Computed values

At the r²SCAN level, a Zn atom (neighbours O at 1.95, 2.01, 2.04 and 2.05 Å; nearest metal Zn at 2.78 Å; 2.26 Å from the defect) at an O vacancy with one H 2.7 Å away (charge 0; as H on metal; the missing O was bonded to 1 In and 2 Zn; the metals nearest to the vacant site are In at 1.7 Å, Zn at 2.2 Å, Zn at 2.5 Å, Zn at 2.6 Å and Zn at 3.1 Å) in indium zinc oxide (amorphous, 1 In per 5 Zn) (remark: a learned potential made the glass; this form is never the stable one in HSE06) shows a s-projected atomic spin population (PAW sphere) of -0.001 electrons, a p-electron spin moment of the atom within its PAW sphere of -0.001 electrons and an atomic d spin population ρd within the PAW radius of 0.003 electrons.